compound & space group & system & functional & remark & result \\
\hline
ScMn2Sb2 & P-3m1 & - & r²SCAN & - & D(E) averaged from about 0.2 eV below to about 0.2 eV above EF 0.605 states/eV per atom; highest spin moment of any atom 3.842 Bohr magnetons \\
InBiS2 & P-6m2 & at 1.5 GPa & AM05 & doubtful & D(E) averaged from about 0.2 eV below to about 0.2 eV above EF 0.222 states/eV per atom \\